1. hydroxylated α-Al2O3(0001) (15.3 bridging OH/nm²), Ta atom (bonded to 5 O, and to O of the surface) of intact adsorbed Ta(OEt)5, coverage 0.73 per nm²: r2SCAN ΔSCF on r2SCAN+rVV10 geometries (remark: its lab check passed, but had no case like this; its calibration, in a metal, may not carry over; less sure for a transition metal in a compound) Ta 4f7/2 core ionization energy (relative to the vacuum level of the surface with no adsorbate, calibrated using one experimental peak) 30.60 eV
2. monoclinic ZrO2 in P21/c, In on Zr's site, charge +1, spin 1, about C1 symmetry, nucleus: Zr with 7 O at 2.08 to 2.21 Å, 3.75 Å from the atom with the most spin: r2SCAN on HSE06 geometries (remark: a lower, rearranged state exists; the isotropic part lacks core polarization; in a test radical the isotropic part was over 25% off the all-electron value) ⁹¹Zr dipolar hyperfine term T (A∥ = a_iso + 2T) -0.28 MHz
3. amorphous phase of In-Ga-Zn-O with 3:1:1 cation stoichiometry, Zn atom (neighbours O at 1.95, 2.08, 2.10 and 2.17 Å; H at 1.70 Å; nearest metal Ga at 2.82 Å; 1.7 Å from the defect) at an O vacancy with one H 2.9 Å away (charge -1; as H on metal; the missing O was bonded to 2 In, 1 Ga and 1 Zn; the metals nearest to the vacant site are In at 1.4 Å, Ga at 1.7 Å, In at 2.5 Å, Zn at 2.5 Å and In at 3.6 Å): r2SCAN (remark: such values missed their lab check; a learned potential made the glass; metals trap two of the electrons, and in HSE06 such forms are almost never as stable as charge +1) C_Q (e²qQ/h) of ⁶⁷Zn 26.7 MHz, electric field gradient asymmetry parameter 0.33
4. Cl-substituted α-quartz SiO2(0001) (2.8 O nm⁻² removed from the clean siloxane surface, 2 Cl added per O removed), 1.44 nm² cell: rev-vdW-DF2//r2SCAN+rVV10 (remark: a rebuilt layer, which a real surface needn't reach) shift of the vacuum level from the unmodified surface, relative to the potential deep in the slab -0.02 eV